First-principles data

Zn4O(AsO4)2 (space group P21/c)
functional: r2SCAN meta-GGA
ρ_calc: 5.15 g/cm3
energy above the convex hull of competing phases: 0 meV atom⁻¹
cohesive energy Ec: 4.02 eV per atom

Sc2TiB5 (space group Cmcm)
functional: r2SCAN meta-GGA
ρ_calc: 3.91 g/cm3
cohesive energy Ec: 6.34 eV per atom
DOS at the Fermi level: 0.312 per eV per atom

RbSnCl3 (space group P21)
functional: r2SCAN+rVV10
ρ_calc: 3.46 g/cm3
cohesive energy Ec: 3.32 eV per atom

NbRuB2 (space group Pnma)
functional: r2SCAN meta-GGA
ρ_calc: 8.32 g/cm3
energy above the convex hull of competing phases: 69 meV atom⁻¹
cohesive energy Ec: 6.83 eV per atom
DOS at the Fermi level: 0.39 per eV per atom

Cu2SnSb2 (space group P63/mmc)
functional: r2SCAN meta-GGA
ρ_calc: 7.75 g/cm3
energy above the convex hull of competing phases: 89 meV atom⁻¹
cohesive energy Ec: 3.15 eV per atom
DOS at the Fermi level: 0.48 per eV per atom

Bi4As3Se (space group Pm)
functional: r2SCAN+rVV10
ρ_calc: 8.54 g/cm3
energy above the convex hull of competing phases: 57 meV atom⁻¹
cohesive energy Ec: 2.81 eV per atom
DOS at the Fermi level: 0.36 per eV per atom

MgSiO3 (space group P-1)
functional: r2SCAN meta-GGA
ρ_calc: 3.20 g/cm3
cohesive energy Ec: 5.94 eV per atom
observed: MgSiO3 (enstatite, orthorhombic, Pbca): density 3.2 g/cm³

Mg3MnBe2Al3 (space group P-62m)
functional: DFT (PBEsol)
ρ_calc: 2.63 g/cm3
energy above the convex hull of competing phases: 292 meV atom⁻¹
DOS at the Fermi level: 0.46 per eV per atom

NaSrHO (space group Amm2)
functional: r2SCAN meta-GGA
ρ_calc: 3.31 g/cm3
energy above the convex hull of competing phases: 40 meV atom⁻¹
cohesive energy Ec: 3.60 eV per atom

NaBi7Cu7TcO8Se8 (space group Pm)
functional: r2SCAN meta-GGA
ρ_calc: 8.12 g/cm3
energy above the convex hull of competing phases: 57 meV atom⁻¹
cohesive energy Ec: 3.66 eV per atom
DOS at the Fermi level: 0.11 per eV per atom

CaMnF4 (space group P4/mmm)
functional: r2SCAN+U
ρ_calc: 3.80 g/cm3
energy above the convex hull of competing phases: 27 meV atom⁻¹

D024 HfPd3 (space group P63/mmc)
functional: r2SCAN meta-GGA
ρ_calc: 13.13 g/cm3
energy above the convex hull of competing phases: -121 meV atom⁻¹
cohesive energy Ec: 5.57 eV per atom
DOS at the Fermi level: 0.15 per eV per atom

Ag7ZnGa7MoTe4S12 (space group P1)
functional: r2SCAN meta-GGA
ρ_calc: 5.12 g/cm3
energy above the convex hull of competing phases: 123 meV atom⁻¹
cohesive energy Ec: 3.35 eV per atom

BaAg2SiS4 (space group I-42m)
functional: r2SCAN meta-GGA
ρ_calc: 4.58 g/cm3
energy above the convex hull of competing phases: -26 meV atom⁻¹
cohesive energy Ec: 4.09 eV per atom

Mg7MoSn8Sb16 (space group P-4)
functional: r2SCAN+rVV10
ρ_calc: 4.82 g/cm3
energy above the convex hull of competing phases: 102 meV atom⁻¹
cohesive energy Ec: 2.94 eV per atom

Pt2Ag2Hg3 (space group I4/mmm)
functional: r2SCAN meta-GGA
ρ_calc: 15.04 g/cm3
energy above the convex hull of competing phases: 158 meV atom⁻¹
cohesive energy Ec: 2.60 eV per atom
DOS at the Fermi level: 0.32 per eV per atom

CuMg8Hg2MoTe12 (space group P1)
functional: r2SCAN+rVV10
ρ_calc: 4.85 g/cm3
energy above the convex hull of competing phases: 127 meV atom⁻¹
cohesive energy Ec: 2.97 eV per atom

CuMg12Zn2MoTe16 (space group I-42m)
functional: r2SCAN+rVV10
ρ_calc: 4.24 g/cm3
energy above the convex hull of competing phases: 108 meV atom⁻¹
cohesive energy Ec: 3.11 eV per atom

Ho4HgS2 (space group Cmcm)
functional: r2SCAN meta-GGA
ρ_calc: 9.14 g/cm3
energy above the convex hull of competing phases: 1 meV atom⁻¹
DOS at the Fermi level: 0.61 per eV per atom

Na2HgTe (space group Fm-3m)
functional: r2SCAN+rVV10
ρ_calc: 5.81 g/cm3
energy above the convex hull of competing phases: 69 meV atom⁻¹
cohesive energy Ec: 2.14 eV per atom

FeB (space group Pccn)
functional: r2SCAN meta-GGA
ρ_calc: 6.66 g/cm3
energy above the convex hull of competing phases: 146 meV atom⁻¹
cohesive energy Ec: 5.55 eV per atom
DOS at the Fermi level: 0.35 per eV per atom
observed: FeB (Pnma): density 6.706 g/cm³ (X-ray)

KTi12Sn2Bi4Sb8 (space group P6/mmm)
functional: r2SCAN+rVV10
ρ_calc: 6.80 g/cm3
energy above the convex hull of competing phases: 32 meV atom⁻¹
cohesive energy Ec: 4.14 eV per atom
DOS at the Fermi level: 0.54 per eV per atom

TlF3·H2O (space group Cm)
functional: r2SCAN+rVV10
ρ_calc: 6.13 g/cm3
energy above the convex hull of competing phases: 15 meV atom⁻¹
cohesive energy Ec: 3.42 eV per atom

GdY17Ga6O36 (space group Cm)
functional: PBE0
ρ_calc: 5.57 g/cm3
energy above the convex hull of competing phases: 6 meV atom⁻¹

Hf2BN (space group Cmcm)
functional: r2SCAN meta-GGA
ρ_calc: 12.91 g/cm3
energy above the convex hull of competing phases: 63 meV atom⁻¹
cohesive energy Ec: 7.27 eV per atom
DOS at the Fermi level: 0.24 per eV per atom

Ba2ZnNiO5 (space group Pmc21)
functional: r2SCAN+U
ρ_calc: 6.03 g/cm3
energy above the convex hull of competing phases: 67 meV atom⁻¹

Zr2CN (space group P63/mmc)
functional: r2SCAN meta-GGA
ρ_calc: 6.73 g/cm3
cohesive energy Ec: 7.29 eV per atom
DOS at the Fermi level: 0.288 per eV per atom

Ba2Mg4Mn2Rh3Pd4 (space group R-3m)
functional: r2SCAN+rVV10
ρ_calc: 6.59 g/cm3
cohesive energy Ec: 4.09 eV per atom
DOS at the Fermi level: 0.422 per eV per atom

BaSc6In7Te14 (space group R-3)
functional: r2SCAN+rVV10
ρ_calc: 5.72 g/cm3
cohesive energy Ec: 3.89 eV per atom
DOS at the Fermi level: 0.08 per eV per atom

CaMgSi (space group P4/nmm)
functional: vdW-DF-cx
ρ_calc: 2.23 g/cm3
DOS at the Fermi level: 0.052 per eV per atom

Li3MnScTiO6 (space group C2)
functional: r2SCAN+U
ρ_calc: 3.75 g/cm3
energy above the convex hull of competing phases: 39 meV atom⁻¹

Na3LiBa4Te4F4 (space group P-42m)
functional: r2SCAN+rVV10
ρ_calc: 4.75 g/cm3
energy above the convex hull of competing phases: 37 meV atom⁻¹
cohesive energy Ec: 4.26 eV per atom